When LaYSc2O6 (P4/mmm) is calculated with DFT (PBEsol) (remark: doubtful), the orientationally averaged effective hole mass (harmonic average) is 0.701 mₑ.
When Cs2PdI6 (I4/mmm) is calculated with DFT (PBEsol) (remark: doubtful: the gap is so narrow that the bands may be inverted), the orientationally averaged effective hole mass (harmonic average) is 0.965 mₑ.
When KO6ScZr2 (#38) is calculated with PBE+U, the orientationally averaged effective hole mass (harmonic average) is 1.808 mₑ.
We ran r2SCAN meta-GGA on GeO4Si (#13) (-1% equibiaxial strain in (001)) and found that its orientationally averaged effective hole mass (harmonic average) is 1.087 mₑ.